[harmonic transition-state theory on rev-vdW-DF2] dissociation of adsorbed NbI₅ into NbI₄* and I* on Si-terminated NbSi₂(10-12) bearing 6.5 CH₃ per nm², cell cross-section 1.53 nm^2 (remark: this method missed its lab check on clean surfaces' barriers; the surface itself rearranges; includes a transfer of charge that depends on the cell, and is probably overstated; the barrier may be far too high, as the path may not begin at the reactant's lowest pose; the layer rearranges into a higher form than its reference, and a lower one may exist; may include a further rebuilding of the surface; may be too fast, as any rise to the separated fragments isn't counted): log10 of the forward rate constant in s⁻¹ (200 °C) = -9.9, log10 of the forward rate constant in s⁻¹ (300 °C) = -6.2, log10 of the forward rate constant in s⁻¹ (400 °C) = -3.6
[LC-ωPBE-D3(BJ)/SMD//B3LYP-D4 with no outer waters] aqueous conversion of [Co(C6H4O7)(H2O)3]⁻ (octahedral, singlet, ligand bound by 1 alcohol O and 2 carboxyl O) to [Co(C6H5O7)(OH)(H2O)2]⁻ (octahedral, singlet, ligand bound by 1 alcohol O and 2 carboxyl O, protonated at carboxyl O), balanced by liquid water; ligand, in any protonation state: citrate (remark: not checked against measurements): standard Gibbs energy change at 25 °C = -0.5 kJ/mol
[r2SCAN] IrSi (space group Pnma, #62), cleavage along the (001) plane, MnP-type, b < a < c, cleaved between atomic layers 0.79 Å apart, both faces Si-terminated: density of broken bonds = 33.3 per nm², longitudinal elastic stiffness along the plane's normal = 409 GPa
[PBEsol on HSE06 geometries] β-Ga₂O₃, C-Be pair (C_O–Be_Ga), charge 0, spin 1/2, on the Ga site with 4 O at a mean 1.84 Å and the O site with 3 Ga at a mean 1.87 Å, about C1 symmetry, nucleus: C with 1 O at 1.47 Å and 2 Ga at 1.96 to 1.99 Å, part of the defect and with the most spin (remark: this charge is never the stable one): isotropic ¹³C hyperfine coupling a = 92.4 MHz, axial ¹³C hyperfine coupling b (A∥ = a + 2b) = 65.3 MHz, net spin on the atom (in its Voronoi cell) = 0.671 electrons
[r²SCAN+rVV10//rev-vdW-DF2] AlH3(N(CH3)3) adsorbed on Rh(111) precovered with 11.9 Al per nm², 1.01 nm² cell (remark: the same calculation in rev-vdW-DF2 missed its lab check on clean surfaces; it may split as it lands; the search may have missed a lower arrangement of the layer; the slab's lower magnetic state isn't used): change in adsorption energy from the clean surface (positive if weaker) = 2.54 eV
[HSE06] an As vacancy with added F near the interface of Al2O3 on cation-terminated In0.5Ga0.5As(001), 4.9 Å into the In0.5Ga0.5As from interface 1, the upper cation-terminated (001) face of In0.5Ga0.5As against Al2O3 (remark: one site in one model): net spin moment (charge state 0) = 0.00 μB, length of the F atom's shortest bond, to Ga (charge state 0) = 1.844 Å, intrinsic atomic orbital (IAO) charge of the F atom (charge state 0) = -0.54 e
[transition-state theory on HSE06//r²SCAN+rVV10 with r²SCAN+rVV10's prefactor] a single Sb adatom on Si(100)-(2×1), with one H on each dimer atom (remark: the same calculation in r2SCAN+rVV10 missed its lab check on barriers): rate per path of hopping in the easiest direction (25 °C) = 9.7e-21 s⁻¹, rate per path of hopping in the easiest direction (100 °C) = 3.9e-14 s⁻¹, rate per path of hopping in the easiest direction (250 °C) = 1.3e-06 s⁻¹, rate per path of hopping in the easiest direction (400 °C) = 0.020 s⁻¹
[PBE0-D3(BJ)//ωB97X-D3(BJ)] abstraction reaction Ta(CH₃)₃Cl₂ + CH₃ → Ta(CH₃)₃Cl + CH₃Cl in the gas phase (remark: the same calculation in ωB97M-V missed its lab check on activation energies; the saddle lies below the separated products; strong spin-orbit coupling is left out): activation enthalpy at 298 K (from separated reactants, doublet path) = 66.2 kJ/mol
[r²SCAN on r²SCAN+rVV10 geometries] a free-standing (111) film of 5 cation layers cut from monoclinic (P21/c) Hf0.5Zr0.5O2, Hf and Zr in alternate planes, with 3 HCl taken up on each face per 49 Å² cell (remark: not checked against measurements): surface energy (mean of both faces, relative to the crystal and free HCl at 0 K) = 0.0 J/m², energy relative to the bulk monoclinic (P21/c) phase and free HCl at 0 K = 7.5 meV per cation
[HISS] interstitial oxygen near the interfaces of SiO₂ on the polar basal faces of 4H-SiC, 0.3 Å into 4H-SiC from interface 1, Si face (0001) of 4H-SiC against SiO₂, bonded to 1 C + 1 Si at charge 0 and to 2 Si at charge -2 (remark: one site in one model; a metastable level in HSE06; its rebonding leaves an atom further out short of a bond; the defect moves or rebonds away from this site; its depth differs with its charge; the same calculation in HSE06 missed its lab check): transition level above valence band of 4H-SiC (-1/-2) = 1.90 eV
[PBEsol] hydroxylated α-cristobalite SiO₂(101) (single silanols, 4.9 OH/nm²), band of the Si-O stretch of OH bonded to Si (mixed with the motion of the slab's own bonds; the higher in wavenumber of 2 such; 2 modes per cell) at the reacting site before the step O-HfCl3* + N2H4 → O-HfCl2(NHNH2)* + HCl (earlier: HfCl4 binds at O-H and loses Cl as HCl), supercell cross-section 1.6 nm² (remark: not checked against measurements; rough, from few k-points): infrared intensity (per cell, summed over both in-plane directions) = 170 km/mol
[PBEsol on rescaled r²SCAN geometries] RuO₂ (space group P4₂/mnm, #136), P at a vacancy trap on the O sublattice (remark: not checked against measurements; run without spin, though r2SCAN would give the crystal moments): log10 of the vacancies per host atom needed to trap half of the P (100 °C) = -28.1, log10 of the vacancies per host atom needed to trap half of the P (400 °C) = -15.7, log10 of the vacancies per host atom needed to trap half of the P (800 °C) = -9.9